Calculated properties

PBEsol+DMFT run on S10Sn3Ti2 in P-3m1 finished: largest long-lived d-shell local moment in the paramagnetic state = 0.000 μ_B, largest instantaneous d-shell moment m_inst = 1.419 μ_B